Calculated properties

triclinic C₁₃H₁₇NO₄ (space group P1̄, No. 2) by r2SCAN+rVV10 => average volume per atom 9 Å³ per atom
orthorhombic Au₂Zn₃ (space group Cmcm, No. 63) by r2SCAN => resistivity–mean free path product along the worst axis 14.7 ×10⁻¹⁶ Ω m²
rhombohedral NpHAt₂ (space group R3m, No. 160) by r2SCAN+rVV10 => shortest Np–H distance 2.40 Å, shortest H–At distance 3.27 Å, shortest Np–At distance 3.29 Å
tetragonal MgCuIn₄ (space group I4/mcm, No. 140) by r2SCAN => unscreened free-electron (Drude) plasma energy 6.20 eV, minimum unscreened plasma energy over polarizations 5.60 eV, lowest plasmon frequency 11.64 eV, plasmonic quality factor −ε1/ε2 at 633 nm 1.1, solar absorptance of an opaque sample 19 %, T_lum (film thickness 10 nm) 12 %
orthorhombic Ni₅Ga (space group Cmmm, No. 65) by r2SCAN => rigidity modulus 90.8 GPa, Young's modulus 237 GPa, negative ratio of transverse to axial strain 0.31, mass density 9.24 g/cm^3, bulk modulus 206 GPa, universal anisotropy index A^U 1.1
tetragonal Li₆CuCl₈ (space group I4/mmm, No. 139) by r2SCAN+U => Vzz at the Cu nucleus -19.0 ×10²¹ V/m², EFG asymmetry parameter η at the Cu site 0.00, magnitude of the Cu quadrupole coupling constant 101 MHz, highest zero-field quadrupole resonance frequency of the Cu nuclei 50.5 MHz
trigonal ZnSnVF₆ (space group P3̄1c, No. 163) by HSE06 => calculated E_gap 2.7 eV
triclinic PtScF₆ (space group P1̄, No. 2) by r2SCAN => average volume per atom 14 Å³ per atom
tetragonal RhPt₆Au (space group P4/mmm, No. 123) by r2SCAN => absorption cross section per particle volume (C_abs/V) for a small sphere immersed in water, 400 to 700 nm 12 μm²/μm³, absorption cross section per particle volume (C_abs/V) for a small sphere immersed in water, 700 to 1350 nm 2.1 μm²/μm³
Pb2Ga(SeO3)2BrF2 (space group P21) by r2SCAN => magnitude of the Br quadrupole coupling constant 18.9 MHz, highest zero-field quadrupole resonance frequency of the Br nuclei 10.8 MHz
Ca2TaIr4Si3 (space group P-4m2) by r2SCAN (remark: metallic, and in good metals electrons carry most of the heat) => ratio of bulk modulus to shear modulus 2.60, longitudinal sound velocity vL 4.80 km s⁻¹, S-wave velocity VS 2.42 km s⁻¹, Debye velocity 2.71 km s⁻¹, Debye temperature TD 311 K, glass limit of κ_lat 0.80 W/(m·K)
monoclinic Mg₆RhAg₃ (space group P2₁/m, No. 11) by r2SCAN => heat of formation -0.2 eV atom⁻¹
cubic YbAc₂Mg (space group Fm3̄m, No. 225) by r2SCAN => plasma frequency ωp 3.17 eV, rms Fermi velocity ⟨v_F²⟩^(1/2) 4.47 ×10⁵ m/s, product of resistivity and mean free path 22.1 ×10⁻¹⁶ Ω m²
tetragonal Ti₄NbBi₄ (space group I4/m, No. 87) by r2SCAN => density of states at the Fermi level with spin-orbit coupling 0.65 per eV per atom
triclinic C₈H₁₁NO₃S₂ (space group P1̄, No. 2) by r2SCAN+rVV10 => Vzz at the N nucleus -9.85 ×10²¹ V/m², EFG asymmetry parameter η at the N site 0.90, magnitude of the N quadrupole coupling constant 4.87 MHz, highest zero-field quadrupole resonance frequency of the N nuclei 4.75 MHz
tetragonal AgCd₂GaO₄ (space group I4̄2m, No. 121) by r2SCAN => C11 139 GPa, C12 117 GPa, C13 100 GPa, C33 96.3 GPa, C44 25.0 GPa, C66 30.6 GPa
tetragonal CoRhGe (space group P4/nmm, No. 129) by r2SCAN => average volume per atom 13 Å³ per atom
La2Co2Cl (space group P-6m2) by r2SCAN => Cl 3p electron count per atom (filled states) 5.4, EF-referenced center of mass of the occupied Cl 3p partial DOS -6.49 eV
trigonal Ce₂(CN₂)N₂ (space group P3̄m1, No. 164) by r2SCAN => effective mass of electrons in the (001) plane 48 m_e
triclinic C₁₆H₁₁NOS₂ (space group P1̄, No. 2) by r2SCAN+rVV10 => energy above the convex hull 221 meV/atom, cohesive energy of the solid 5.26 eV atom⁻¹, mass density 1.52 g/cm^3
cubic Ba₂AgAs (space group Fm3̄m, No. 225) by r2SCAN+rVV10 => calculated E_gap 0.4 eV
monoclinic Ag₂HfAs₂O₆ (space group C2/m, No. 12) by r2SCAN => C46 6.7 GPa
rhombohedral CdGa₄As₄S (space group R3m, No. 160) by r2SCAN => occupied As 4s band center relative to the valence band maximum -10.92 eV, As 4p electron count per atom (filled states) 3.7, occupied As 4p band center relative to the valence band maximum -2.91 eV, S 3p electron count per atom (filled states) 5.0, occupied S 3p band center relative to the valence band maximum -3.39 eV
monoclinic Cs₃SmP₂S₈ (space group P2₁/c, No. 14) by r2SCAN+rVV10 => bulk elastic modulus 22 GPa